Ga3AlN2P2 (Pm) by HSE → calculated smallest direct gap 1.171 eV, median energy of the optical transitions 6.238 eV